With ωB97M-V//r2SCAN+rVV10, we obtain for the reaction Hf* + 4 F* + 4 Si(CH3)3(OCH3)(g) → Hf vacancy + Hf(OCH3)4(g) + 4 SiF(CH3)3(g) at a top Hf atom (originally bonded to 6 F; already out on the surface, 6.3 Å from its lattice site) on fluorinated m-HfO2(-111) with 18.3 F/nm² (in a rebuilt form of the surface, 1.31 nm² cell) (remark: r2SCAN+rVV10 missed its lab check on which materials etch; the surface has many rebuilt forms, and lower ones may exist; the surface is metastable, as it has a lower form) an overall ΔE per removed atom of 2.30 eV.

With r2SCAN+rVV10, we obtain for the reaction Zr* + 4 F* + 3 HNMe2(g) → Zr vacancy + ZrF(NMe2)3(g) + 3 HF(g) at a top Zr atom (originally bonded to 6 F) on (-111) surface of β-ZrF4 (1.80 nm² cell) (remark: this method missed its lab check on which materials etch) an overall ΔE per removed atom of 6.29 eV.